At the ωB97X-D3(BJ) level, gaseous ZrCl(OH)2 (name: chlorodihydroxozirconium) shows an E_ZPE of 0.709 eV, a lowest vibrational frequency in the harmonic approximation of 69 cm-1 and a maximum harmonic vibrational wavenumber of 4006 cm-1.

At the ωB97X-D3(BJ) level, gaseous WF5(OH)⁺ (doublet, cation of: pentafluoro(hydroxo)tungsten) shows an E_ZPE of 0.664 eV, a lowest vibrational frequency in the harmonic approximation of 118 cm-1 and a maximum harmonic vibrational wavenumber of 3609 cm-1.

According to ωB97X-D3(BJ), gaseous SiH⁺ (singlet, cation of: silylidyne radical) has an E_ZPE of 0.135 eV and a vibrational constant ω_e of 2177 cm-1.

According to ωB97X-D3(BJ), gaseous Ni(CO)(CNMe)⁻ (doublet, anion of: carbonyl(methyl isocyanide)nickel) has an E_ZPE of 1.457 eV.